compound & functional & remark & result \\
\hline
amorphous Si0.88B0.12O0.68N0.84 & r2SCAN+rVV10 & a learned potential made the glass & density 2.711 g/cm³; Young's modulus 163 GPa; mean coordination of the cations 3.89; mean bond length 1.675 Å; formation energy -1.76 eV/atom \\
amorphous TiO2-Nb2O5-Ta2O5 (molar ratio 66.7:22:11.3) & r2SCAN+rVV10 & a learned potential made the glass & density 4.937 g/cm³; Young's modulus 106 GPa; mean coordination of the cations 5.71; mean bond length 1.960 Å; formation energy -3.08 eV/atom \\
Ni44Ti27Al19P10 glass & r2SCAN & a learned potential made the glass & density 5.987 g/cm³; mean coordination 12.0; mean bond length 2.635 Å; formation energy -0.551 eV/atom \\
amorphous HfO2-Y2O3-SrO (molar ratio 79.1:13:7.9) & r2SCAN+rVV10 & a learned potential made the glass & density 8.214 g/cm³; Young's modulus 127 GPa; mean coordination of the cations 6.48; mean bond length 2.197 Å; formation energy -3.75 eV/atom \\
amorphous Al50Sr50 oxide & r2SCAN+rVV10 & a learned potential made the glass & density 3.792 g/cm³; Young's modulus 77.5 GPa; mean coordination of the cations 5.21; mean bond length 2.262 Å; formation energy -3.22 eV/atom \\
Cu32Zr28Ni26P14 glass & r2SCAN & a learned potential made the glass & density 7.492 g/cm³; mean coordination 11.4; mean bond length 2.700 Å; formation energy -0.451 eV/atom \\
amorphous Si42Se31Te27 & r2SCAN+rVV10 & a learned potential made the glass & density 3.755 g/cm³; Young's modulus 24.5 GPa; mean coordination 2.85; mean bond length 2.401 Å; formation energy -0.154 eV/atom \\
amorphous SnO2-ZnO-SiO2-Ga2O3 (molar ratio 45.6:37.3:13.5:3.6) & r2SCAN+rVV10 & a learned potential made the glass & density 5.611 g/cm³; Young's modulus 108 GPa; mean coordination of the cations 5.02; mean bond length 1.986 Å; formation energy -1.90 eV/atom \\
amorphous La2O3-Bi2O3-TeO2 (molar ratio 28.4:20.9:50.7) & r2SCAN+rVV10 & a learned potential made the glass & density 6.492 g/cm³; Young's modulus 48.1 GPa; mean coordination of the cations 5.36; mean bond length 2.306 Å; formation energy -2.16 eV/atom \\
amorphous Fe69Si16Ta10P5 & r2SCAN & a learned potential made the glass & density 8.309 g/cm³; mean coordination 12.3; mean bond length 2.603 Å; formation energy -0.0848 eV/atom \\
amorphous Ge26Se56Te18 & r2SCAN+rVV10 & a learned potential made the glass & density 4.448 g/cm³; Young's modulus 14.9 GPa; mean coordination 2.54; mean bond length 2.442 Å; formation energy -0.119 eV/atom \\
amorphous Zr58La25Ti17 oxide & r2SCAN+rVV10 & a learned potential made the glass & density 5.456 g/cm³; Young's modulus 115 GPa; mean coordination of the cations 6.47; mean bond length 2.206 Å; formation energy -3.66 eV/atom \\
amorphous Se41Ge32Sb27 & r2SCAN+rVV10 & a learned potential made the glass & density 5.171 g/cm³; Young's modulus 29.7 GPa; mean coordination 2.94; mean bond length 2.582 Å; formation energy -0.0683 eV/atom \\
amorphous Ga2O3-SnO2-In2O3-WO3 (17.4 mol% SnO2, 8.7 mol% WO3 and 4.3 mol% In2O3, balance Ga2O3) & r2SCAN+rVV10 & a learned potential made the glass & density 5.643 g/cm³; Young's modulus 115 GPa; mean coordination of the cations 4.87; mean bond length 1.931 Å; formation energy -1.98 eV/atom \\
amorphous Bi2O3-Ga2O3-HfO2-TiO2 (molar ratio 47.2:15.4:29.3:8.1) & r2SCAN+rVV10 & a learned potential made the glass & density 7.907 g/cm³; Young's modulus 62.9 GPa; mean coordination of the cations 5.22; mean bond length 2.172 Å; formation energy -2.03 eV/atom \\
amorphous La2O3-doped HfO2 (5.3 mol% La2O3) & r2SCAN+rVV10 & a learned potential made the glass & density 9.076 g/cm³; Young's modulus 138 GPa; mean coordination of the cations 6.45; mean bond length 2.145 Å; formation energy -3.74 eV/atom \\
Cu66B17Ni17 glass & r2SCAN & a learned potential made the glass & density 8.425 g/cm³; mean coordination 11.8; mean bond length 2.443 Å; formation energy 0.0830 eV/atom \\
amorphous Ta2O5-Al2O3-Nb2O5 (molar ratio 62:21:17) & r2SCAN+rVV10 & a learned potential made the glass & density 6.226 g/cm³; Young's modulus 88.7 GPa; mean coordination of the cations 5.32; mean bond length 1.923 Å; formation energy -3.02 eV/atom \\
amorphous Zr50Pt31N10Ti9 & r2SCAN & a learned potential made the glass & density 10.08 g/cm³; mean coordination 11.5; mean bond length 2.959 Å; formation energy -0.964 eV/atom \\
amorphous ZrO2-HfO2-Al2O3-Ta2O5 (molar ratio 41.5:32.7:14.5:11.3) & r2SCAN+rVV10 & a learned potential made the glass & density 6.726 g/cm³; Young's modulus 133 GPa; mean coordination of the cations 5.90; mean bond length 2.040 Å; formation energy -3.45 eV/atom \\
amorphous Zr0.4Y0.25Sr0.23Hf0.12O0.69N0.64 & r2SCAN+rVV10 & a learned potential made the glass & density 5.637 g/cm³; Young's modulus 103 GPa; mean coordination of the cations 5.65; mean bond length 2.300 Å; formation energy -2.59 eV/atom \\
amorphous HfO2-doped Al2O3 (13.1 mol% HfO2) & r2SCAN+rVV10 & a learned potential made the glass & density 3.782 g/cm³; Young's modulus 158 GPa; mean coordination of the cations 4.69; mean bond length 1.839 Å; formation energy -3.25 eV/atom \\
amorphous As48Sb14Se38 & r2SCAN+rVV10 & a learned potential made the glass & density 4.829 g/cm³; Young's modulus 18.9 GPa; mean coordination 2.65; mean bond length 2.522 Å; formation energy -0.0162 eV/atom \\
amorphous Si70Sr30 oxynitride with 67% N & r2SCAN+rVV10 & a learned potential made the glass & density 3.410 g/cm³; Young's modulus 109 GPa; mean coordination of the cations 4.71; mean bond length 2.102 Å; formation energy -1.81 eV/atom \\
amorphous Si93Zr7 oxynitride with 75% N & r2SCAN+rVV10 & a learned potential made the glass & density 3.137 g/cm³; Young's modulus 205 GPa; mean coordination of the cations 4.14; mean bond length 1.766 Å; formation energy -1.50 eV/atom \\
amorphous S49As22In17Se12 & r2SCAN+rVV10 & a learned potential made the glass & density 3.928 g/cm³; Young's modulus 25.8 GPa; mean coordination 3.03; mean bond length 2.473 Å; formation energy -0.286 eV/atom \\
amorphous Se65Ge25Sb10 & r2SCAN+rVV10 & a learned potential made the glass & density 4.407 g/cm³; Young's modulus 16.0 GPa; mean coordination 2.61; mean bond length 2.438 Å; formation energy -0.206 eV/atom \\
amorphous As34Te27Se20Ge19 & r2SCAN+rVV10 & a learned potential made the glass & density 4.904 g/cm³; Young's modulus 20.9 GPa; mean coordination 2.73; mean bond length 2.526 Å; formation energy 0.0127 eV/atom \\
amorphous Mg38Al31Si20Na11 oxide & r2SCAN+rVV10 & a learned potential made the glass & density 2.790 g/cm³; Young's modulus 99.3 GPa; mean coordination of the cations 4.50; mean bond length 1.932 Å; formation energy -2.99 eV/atom \\
Co57B22Fe21 glass & r2SCAN & a learned potential made the glass & density 8.022 g/cm³; mean coordination 12.2; mean bond length 2.411 Å; formation energy 0.00348 eV/atom \\
Zr39Si27Ti21Ni13 glass & r2SCAN & a learned potential made the glass & density 5.760 g/cm³; mean coordination 11.9; mean bond length 2.919 Å; formation energy -0.503 eV/atom \\
amorphous ZnO-doped GeO2 (11 mol% ZnO) & r2SCAN+rVV10 & a learned potential made the glass & density 3.776 g/cm³; Young's modulus 44.9 GPa; mean coordination of the cations 4.09; mean bond length 1.779 Å; formation energy -1.69 eV/atom \\